DFT results

MACE-MPA-0 (machine-learned potential) run on rhombohedral NiCoMo2Si2 [R-3m, rhombohedral], -1% biaxial strain in the (0001) plane (remark: doubtful: it relaxed to a cell whose proportions differ from the given one's by over 8%) finished: volume = 14.2 Å³/atom
EAM (force field) run on tetragonal Al8NiCuMo2 [P4/mmm, tetragonal], -3.6% biaxial strain in the (100) plane finished: energy relative to the unstrained cell = 3.331 meV/atom, mean in-plane stress, positive in tension = -0.929 GPa
LDA run on orthorhombic Sn3Si3C2Ge4 [Pmm2, orthorhombic], -2% biaxial strain in the (100) plane finished: computed band gap = 0.00 eV
r2SCAN run on tetragonal SnTiSr2O6 [P4/mmm, tetragonal], at 2 GPa finished: computed band gap = 3.34 eV